Simulation summary

* Si<sub>4</sub>O<sub>5</sub>N<sub>2</sub> on Si(001), Si dangling bond (backed by three Si, a model of the Pb1 centre) near the interface, 1.0 Å into the Si from interface 2, total charge 0, reaction: Si-H → bare Si + H in a nearby bond: RPBE + transition-state theory with a kT/h prefactor (remark: one path at one site in one model; the same calculation in HSE06 missed its lab check) log10 of the zero-point-corrected forward rate per second (at 125 °C) -14.5, log10 of the zero-point-corrected forward rate per second (at 400 °C) -3.1
* dissociative electron attachment to gas-phase Si(SiH<sub>3</sub>)F<sub>2</sub> yielding Si(SiH<sub>3</sub>)F⁻ + F: B2GP-PLYP-D3(BJ)//ωB97X-D3(BJ) (remark: not checked against measurements) thermochemical threshold energy at 0 K 4.18 eV